Calculated properties

Formula  System  Method  Remark  Result
bare wurtzite ZnO(10-10)  I atom (bonded to 2 Zn of the surface) of reacted SiH2I2 (split into H2ISi (on O and Zn) and I (on Zn)), coverage 0.75 per nm²  r2SCAN ΔSCF on r2SCAN+rVV10 geometries  not checked against measurements; other products may be lower  ΔBE(I 3d5/2) vs. I bonded to Si in SiH₂I₂(g) -1.70 eV; initial-state contribution to the I 3d5/2 core-level shift relative to I bonded to Si in gas-phase SiH₂I₂ -0.17 eV; final-state term of ΔBE(I 3d5/2) vs. gas-phase SiH₂I₂ (reference I bonded to Si) -1.53 eV
bare Cu(100)  I atom (bonded to 4 Cu of the surface; one of 2 alike) of reacted SiH2I2 (split into SiH2 (on Cu) and 2 × I (on Cu)), coverage 0.99 per nm²  r2SCAN ΔSCF on r2SCAN+rVV10 geometries  not checked against measurements; other products may be lower  BE(I 3d5/2) + Φ(adsorbate-free surface) − BE(I 3d5/2, I bonded to Si in SiH₂I₂ gas) -2.45 eV; I 3d5/2 BE shift, initial-state part (adsorbate-free surface WF added, reference: I bonded to Si in gas-phase SiH₂I₂) 0.50 eV; electronic relaxation part of the work-function-corrected iodine 3d5/2 XPS shift vs. I attached to Si in SiH₂I₂ vapour (Φ of the adsorbate-free surface added) -2.95 eV
clean monoclinic ZrO₂(1̄11) surface  I atom (in I3Ti; bonded to Ti, and to Zr of the surface) of reacted TiI4 (split into I3Ti (on O and Zr) and I (on Zr)), adsorbed at a surface density of 0.75 × 10¹⁴ per cm²  r2SCAN ΔSCF on r2SCAN+rVV10 geometries  not checked against measurements; other products may be lower  core-level I 3d5/2 binding-energy shift (relative to I bonded to Ti in gaseous titanium tetraiodide) -1.60 eV; initial-state part of the I 3d5/2 shift (relative to I bonded to Ti in gaseous titanium tetraiodide) -0.60 eV; final-state (screening) part of the I 3d5/2 shift (relative to I bonded to Ti in gaseous titanium tetraiodide) -1.00 eV